First-principles data

Compound; Symmetry; Theory; Maximum atomic magnetic moment μ_max [Bohr magnetons]; μ_0M_s [T]; Energy by which FM order is favored over the best competing order [meV per magnetic atom]
Rb2CoCrS4; C2; r2SCAN meta-GGA; 2.16; 0.05; -106
KU4O9(OH)3; R3; r2SCAN+U; 0.95; 0.00; -10.7
BeFe2(SO4)F4; Amm2; r2SCAN+U; 3.42; 0.00; -3
BaZnCrO4; P63; DFT (PBE); 1.42; 0.20; 2